DFT results

Crystal  Space group  System  Theory  Result
MgCdZn2O4  I-4m2  (100) surface, 4.4 Å film  r2SCAN  ionization potential 4.71 eV
VMoSb$_{4}$  Cm, No. 8  -  optB88-vdW  density of states within about 0.4 eV of the Fermi level 0.540 states/eV per atom
ZrSn$_{3}$S$_{8}$  P3m1, No. 156  Nb on the Sn site (site 1 of 3), 1 of 9 replaced  rVV10  theoretical gap between filled and empty levels 0.000 eV
Sc3Co2Zn  P4/mmm  -  PBEsol  energy of formation -0.37 eV per atom